ScN (Fm-3m), on the lattice of TbN
functional: PET-OMat-S (machine-learned potential)
G_Hill: 42.35 GPa
aggregate Young's modulus Y (VRH): 102.3 GPa
single-crystal elastic constant C11: 61.96 GPa
single-crystal elastic constant C12: 56.39 GPa
single-crystal elastic constant C44: 128.1 GPa
Poisson's ratio (Voigt–Reuss–Hill average): 0.207

cubic ordered Na1.5Li0.5O (Pn-3m)
functional: PBEsol+D3(BJ)
remark: doubtful: it includes the strain energy of another functional's geometry
formation energy per atom: -1.4 eV per atom

rhombohedral Ba3MnO8V (R3m)
functional: SevenNet-0 (machine-learned potential)
volume: 17 A^3/atom

NiAs-type MoN (P63/mmc)
functional: SCAN
D(E) averaged from about 0.2 eV below to about 0.2 eV above EF: 0.442 states/eV per atom

orthorhombic AlAsTi (Fdd2), biaxially strained by +3.6% in the (001) plane
functional: r2SCAN meta-GGA
a-axis lattice constant: 5.204 angstrom
b: 9.147 angstrom
unit-cell edge length c: 8.416 angstrom
ρ: 4.967 g cm⁻³
average distance from each atom to its closest neighbor: 2.715 angstrom
distance from titanium to the closest atom in its first coordination shell: 2.711 angstrom

In2PAs (P-4m2), +3% uniaxial strain along [100], other dimensions held
functional: DFT (PBE)
energy difference ΔE with respect to the unstrained lattice: 6.532 meV/atom
σ_uniaxial (tensile > 0): 2.731 GPa

AlB2N2P (P-6m2), at 1 GPa
functional: PET-OMat-S+D3(BJ) (machine-learned potential)
volume: 13 A^3/atom

monoclinic Nb2O10TaV (Pm), +1% [010] uniaxial strain
functional: PBEsol+U
remark: doubtful: the differences between the cells may be largely numerical noise or rounding
hole conductivity effective mass (directional harmonic mean): 2.460 m_e

tetragonal FeMnTi2 (P4/mmm)
functional: PBE+D2
D(E) averaged from about 0.2 eV below to about 0.2 eV above EF: 0.620 states/eV per atom
Fermi velocity averaged over the Fermi surface: 3.909 10⁵ m/s
spin polarization near the Fermi level: -45.73 %
largest on-site spin moment: 0.758 Bohr magnetons

hexagonal BaTiO3 (barium titanate) (P6_3/mmc), at the lattice parameters of BaMnO3
functional: DFT (PBE)
average distance from each atom to its closest neighbor: 2.143 angstrom
mean Ti-site bond distance (CN = 6): 1.958 angstrom

orthorhombic CoIrMn (Imma)
functional: vdW-DF-cx
remark: not the ground state
magnetic moment per atom: 1.7 μB per atom

monoclinic ordered GeS0.25Se0.5Te0.25 (Pm)
functional: SCAN
remark: doubtful: it includes the strain energy of another functional's geometry
formation energy per atom: -0.1 eV per atom